Computed values

When the nearest metal to an H on metal at an O vacancy holding one H (charge -1; with two electrons trapped on metals) in amorphous 2:1:3 indium-gallium-zinc oxide is calculated with r²SCAN (remark: such values missed their lab check, which had only other elements; a learned potential made the glass; most sites may ionize in a larger cell; some sites aren't minima in HSE06; some sites include a lasting rearrangement of the glass; most sites are probably less stable than at charge +1), the size of the quadrupole coupling C_Q of ¹¹⁵In (mean over 8 sites where that is In) is 243 MHz, the size of the quadrupole coupling C_Q of ¹¹⁵In (lowest of 8 sites where that is In) is 149 MHz, the size of the quadrupole coupling C_Q of ¹¹⁵In (highest of 8 sites where that is In) is 335 MHz, the scatter (1σ) of the size of the quadrupole coupling C_Q of ¹¹⁵In (over 8 sites where that is In) is 82 MHz, the size of the quadrupole coupling C_Q of ¹¹⁵In (mean over the 3 sites where it's bonded to 4 O and 1 H) is 247 MHz and the size of the quadrupole coupling C_Q of ¹¹⁵In (mean over the 5 sites where it's bonded to 5 O and 1 H) is 241 MHz.

We ran ωB97M-V//r²SCAN+rVV10 on the reaction Zr(OCH3)2* + 2 F* → Zr vacancy + ZrF2(OCH3)2(g) at a top Zr atom (originally bonded to 6 F) on amorphous ZrF4 (a-ZrF4) (periodic surface cell, 1.39 nm² in area) (remark: not checked against measurements; one site of one small amorphous model) and found that its desorption energy of the etch product is 3.52 eV.

When a C atom (bonded to 3 H and N; one of 8 alike) of intact adsorbed Sn(NMe2)4 on bare GaN (10-10) substrate (at a coverage of 1.01/nm²) is calculated with r²SCAN ΔSCF on r²SCAN+rVV10 geometries (remark: not checked against measurements), the core-level C 1s binding-energy shift (relative to C bonded to 3 H and N in gaseous Sn(NMe2)4) is -0.11 eV, the initial-state part of the C 1s shift (relative to C bonded to 3 H and N in gaseous Sn(NMe2)4) is 0.93 eV and the final-state (screening) part of the C 1s shift (relative to C bonded to 3 H and N in gaseous Sn(NMe2)4) is -1.04 eV.

When the reaction RhCl3* → RhCl2* + Cl* on Si-terminated MnP-type RhSi(011) (axes b < a < c) precovered with 20.2 Rh per nm² (1.58 nm² cell) is calculated with harmonic transition-state theory on optB88-vdW//rev-vdW-DF2 (remark: the same calculation in rev-vdW-DF2 missed its lab check on clean surfaces' barriers; the saddle is mainly another motion than the bond's breaking; may be too fast, as any rise to the separated fragments isn't counted), the log10 of the reaction probability per collision from the gas (300 °C) is 0.0.

We ran B2GP-PLYP-D3(BJ)//ωB97X-D3(BJ) on the gas-phase dissociative electron attachment e⁻ + Ge(Me-amd)2 → Ge(Me-amd) + Me-amd⁻ (Me-amd: N,N'-dimethylacetamidinato) (remark: not checked against measurements) and found that its thermochemical threshold energy at 0 K is 1.44 eV.

We ran HSE on Rh on In's site in bixbyite In2O3 (Ia-3) (charge +1, spin 1/2, on the In site with 6 O at a mean 2.18 Å, about Ci symmetry, nucleus: O with 4 In at 2.11 to 2.24 Å, 4.06 Å from the atom with the most spin, mean of 2 alike) and found that its net p spin on the atom (in its PAW sphere) is 0.011 electrons.

We ran DD-PBE0 on an O vacancy in amorphous InGaZnO4 (64 sampled sites that can trap electrons, Fermi level at the conduction band minimum) (remark: a learned potential made the glass; not checked against measurements) and found that its share of sites whose stable charge is +2 is 27 %.

When substitutional cadmium in cubic diamond (carbon) (charge +1, spin 3/2, about Td symmetry, nucleus: Cd with 12 C at 1.92 to 2.58 Å, part of the defect, 1.92 Å from the atom with the most spin) is calculated with DD-PBE0 on HSE06 geometries (remark: the isotropic part lacks core polarization), the isotropic ¹¹¹Cd hyperfine coupling a is 395 MHz and the axial ¹¹¹Cd hyperfine coupling b (A∥ = a + 2b) is 0.00 MHz.

We ran HISS on an O vacancy with 2 La in place of 2 Hf beside it near the interface of amorphous HfO2 on monolayer MoS2 (in the amorphous HfO2, 1.1 Å away from interface 1) (remark: one site in one model; the defect moves or rebonds away from this site; a nearby site is lower; a lower state of another sort isn't counted; includes a wider rearrangement of the stack; the same calculation in HSE06 missed its lab check) and found that its transition level above valence band of monolayer MoS2 (+1/0) is 0.36 eV.

We ran DD-r²SCAN on magnesium replacing silicon adjacent to sulfur replacing oxygen in alpha-quartz silicon dioxide (most favourable atomic arrangement for each defect charge) (remark: not checked against measurements) and found that its lowest principal value of the elastic dipole (positive if it expands the crystal) (charge -2, Fermi level at the valence band top) is 3.4 eV, its middle principal value of the elastic dipole (positive if it expands the crystal) (charge -2, Fermi level at the valence band top) is 6.0 eV and its highest principal value of the elastic dipole (positive if it expands the crystal) (charge -2, Fermi level at the valence band top) is 15.6 eV.

When the reaction TiF4* + SiI3* → TiF3* + SiFI3* on Si/Ti-terminated Ti5Si3(0001) is calculated with r²SCAN+rVV10//rev-vdW-DF2 (remark: the same calculation in rev-vdW-DF2 missed its lab check; run without spin, with rev-vdW-DF2's change with spin added; the program warned about an electronic state; the top lies below the separated reactants or products), the activation barrier from the separately adsorbed reactants is 1.94 eV.

When an ordered monolayer of the carboxylic acid C12H24O3 (R-COOH → RCOO* + H*, R = 11-hydroxyundecyl, H* on a surface anion) on wurtzite ZnO, clean (10-10) surface (grafting density 2.98 molecules/nm², 1 per simulation cell) is calculated with BEEF-vdW on rev-vdW-DF2 geometries (remark: not checked against measurements), the reaction energy per molecule (from the uncoated surface and the gas, negative if favourable) is -2.81 eV.

When an O atom (neighbours Ga at 1.94 Å (which has 5 O), Ga at 1.98 Å (5 O), Zn at 1.99 Å (4 O), Zn at 2.48 Å (4 O); 2.53 Å from the defect) at an O vacancy (charge 0; the missing O was bonded to 1 In and 2 Zn; nearest metals Zn at 1.6 Å, In at 1.6 Å, Zn at 1.9 Å, Ga at 3.4 Å and Ga at 3.6 Å) in amorphous 1:2:1 indium-gallium-zinc oxide (broadened by 1 eV, energy scale aligned to the experimental peak of ZnO) is calculated with LAK with a full core hole on r²SCAN geometries (remark: not checked against measurements; a learned potential made the glass), the peak cross-section of the O K-edge absorption (1st of 3 peaks) is 1.00 Mb, the peak cross-section of the O K-edge absorption (2nd of 3 peaks) is 1.05 Mb and the peak cross-section of the O K-edge absorption (3rd of 3 peaks) is 0.53 Mb.

We ran HISS on O vacancy near the amorphous La2O3/amorphous SiO2 interface (0.3 Å into the amorphous SiO2 from interface 1, total charge +2, reaction: H in the O vacancy + H on a nearby anion → the vacancy + H2) (remark: one path at one site in one model; the H2 is bound to the site; a doubtful saddle; no saddle lies above both ends; the reactants have a lower arrangement; not checked against measurements) and found that its forward barrier is 1.93 eV.

We ran harmonic transition-state theory on optB88-vdW//rev-vdW-DF2 on the reaction MoHCp(CO)3* + H* → MoH(CO)3* + CpH* on Mo(110) precovered with 11.4 H per nm² (slab area 1.75 × 10⁻¹⁴ cm² per cell) (remark: the same calculation in rev-vdW-DF2 missed its lab check on clean surfaces' barriers; it may split as it lands; the barrier may be far too high, as the path may not begin at the reactant's lowest pose; the path's real top is probably higher; only an estimate, as no saddle converged; may be too fast, as any rise to the separated fragments isn't counted) and found that its log10 of the forward rate constant in s⁻¹ (200 °C, per site at unit coverages) is -28.2, its log10 of the forward rate constant in s⁻¹ (300 °C, per site at unit coverages) is -20.7 and its log10 of the forward rate constant in s⁻¹ (400 °C, per site at unit coverages) is -15.4.

We ran LAK on r²SCAN geometries on an O atom (bonded to 3 In and 1 Ga; 3.28 Å from the defect) at interstitial H (charge -1; as H on metal; nearest metals In at 1.8 Å, In at 2.1 Å, In at 2.8 Å, Ga at 3.1 Å and In at 3.2 Å) in amorphous 2:1:1 indium-gallium-zinc oxide (remark: such values missed their lab check; a learned potential made the glass; usually not the lowest form at this charge) and found that its quadrupole coupling C_Q of ¹⁷O is 2.28 MHz.

When C in fcc Rh (at the Σ3 (111)[1-10] coherent twin STGB) (interstitial occupancy, solute areal density of 5.33×10¹⁴ cm⁻²) is calculated with LAK + Landauer transport (remark: the same calculation in r2SCAN missed its lab check on pure metals' clean boundaries; the solute hardly binds there; the solute's site lies off the boundary plane; may not be converged), the specific resistance added to the clean boundary's is 0.172 fΩ m², the specific resistance is 0.240 fΩ m², the mean electron reflection probability is 34.9 % and the Landauer conductance per area is 1.454 ×10¹⁵ S/m².

We ran RPBE//rev-vdW-DF2 on the reaction TaCp(CO)3* → TaCp(CO)2* + CO* on N-terminated ε-TaN(10-11) (remark: the saddle has no imaginary mode on a rigid slab; an earlier saddle may be higher) and found that its activation barrier from the adsorbed reactant is 0.11 eV.

We ran RPBE//rev-vdW-DF2 on the reaction Al(Me-amd)(C2H5)2* → Al(C2H5)2* + Me-amd* on Al/Cu-terminated θ-CuAl2(101) (Me-amd: N,N'-dimethylacetamidinate) (remark: the reactant is unbound in this method, so this means little) and found that its activation barrier from the adsorbed reactant is 0.20 eV.

When HCl-dosed m-WO3(001), initially clean, at an uptake of 3.7 HCl nm⁻² (periodic surface cell, 1.08 nm² in area) is calculated with r²SCAN+rVV10, the mean Bader charge before the modification (surface O bonded to 1 H of the added atoms) is -0.79 e and the mean Bader charge after the modification (surface O bonded to 1 H of the added atoms) is -1.07 e.

We ran harmonic transition-state theory on rev-vdW-DF2 on SiF3CH3* dissociating to CH3* + SiF3* on Mo/Si-terminated tetragonal MoSi2 (110) (remark: this method missed its lab check on barriers; DFT didn't follow the whole path) and found that its log10 of the forward rate constant in s⁻¹ (200 °C) is 2.2, its log10 of the forward rate constant in s⁻¹ (300 °C) is 3.7, its log10 of the forward rate constant in s⁻¹ (400 °C) is 4.8, its log10 of the backward rate constant in s⁻¹ (300 °C, per site at unit coverages) is 2.4 and its log10 of the reaction probability per collision from the gas (300 °C) is -8.8.

When an ordered monolayer of the sulfonic acid C18H38O3S (R-SO3H → RSO3* + ½ H2, R = octadecyl) on bare Ir(111) (3.93 molecules per nm², 1 per cell) is calculated with BEEF-vdW on rev-vdW-DF2 geometries (remark: not checked against measurements; a thicker slab probably binds a little more strongly), the reaction energy per molecule (from the uncoated surface and the gas, negative if favourable) is -1.74 eV.

We ran HISS + transition-state theory with a kT/h prefactor on an O vacancy near the interface of nitrided SiO2 on the polar faces of 4H-SiC (2.3 Å into the amorphous SiO2 from interface 1, the Si face, (0001), of 4H-SiC against nitrided SiO2, total charge +1, reaction: Si-H-Si → Si-Si + H on a nearby anion) (remark: one path at one site in one model; a higher saddle may be missing; not checked against measurements) and found that its log10 of the zero-point-corrected forward rate per second (at 125 °C) is -25.0 and its log10 of the zero-point-corrected forward rate per second (at 400 °C) is -9.3.

We ran RPBE//r²SCAN+rVV10 on the reaction OH(surface) + 1/2 Cl2(g) → Cl(surface) + 1/2 O2(g) + 1/2 H2(g) on Si(111) with a full OH monolayer on the surface Si atoms, after 5.2 nm⁻² of the OH have been replaced by Cl (periodic surface cell, 1.15 nm² in area) (remark: r2SCAN+rVV10 missed its lab check on metals) and found that its mean reaction energy (from zero up to this coverage) is 1.35 eV.